compound	space group	case	theory	remark	result
(0 2 3)-oriented CuZr3S surface	Cmcm, #63	-	DFT (r2SCAN)	-	work function 3.94 eV
(2 1 1)-oriented GaTa surface	P4/mmm, #123	-	DFT (r2SCAN)	-	work function 4.06 eV
CuTaO3	R-3	-	r²SCAN+U	-	formation energy -2.31 eV per atom
(0 0 1)-oriented Hf4BN2 surface	C2/m, #12	slab: large	RPBE	-	adsorption energy of H by RPBE -1.23 eV
Zn2SiSe4	I-42m, #121	start: r²SCAN	G0W0 from r²SCAN	-	least direct gap by G0W0 from r2SCAN 3.68 eV; excess of the least direct gap over the band gap by G0W0 from r2SCAN 0.13 eV
(2 1 0)-oriented CoTiSi surface	Pnma, #62	-	DFT (r2SCAN)	on (210), O next to Ti, H to Si and Ti	barrier to splitting adsorbed H2O in r2SCAN 0.64 eV; transition-state energy for splitting H2O in r2SCAN -0.384 eV; energy of H2O's fragments side by side in r2SCAN -1.47 eV
1T-tantalum carbosulfide	P-3m1, #164	-	vdW-DF-cx	-	volume 15.7 Å³ per atom
GaLi5Ge2O8	P21, #4	-	DFT (r2SCAN)	-	density 3.70 g/cm³; energy above competing phases 22 meV/atom; cohesive energy 4.71 eV/atom
K3BiTe3	P213	-	the study of doping limits (r²SCAN+rVV10, against HSE06's band edges)	-	p-type doping limit above the valence-band top 0.47 eV; n-type doping limit below the conduction-band bottom 0.33 eV
(0001)-oriented NiBaTeO6 surface	P312, #149	on: anion	r²SCAN+U	-	adsorption energy of H on an anion -2.09 eV
Ti(CO3)2 (titanium(IV) carbonate)	P21/c, #14	-	hybrid DFT (HSE06)	-	theoretical band gap 3.55 eV
(1 1 1)-oriented Al2ZnHf surface	P4/mmm, #123	-	RPBE	on (111), C next to Al, O to Al and Hf	energy of CO2's fragments side by side in RPBE -1.01 eV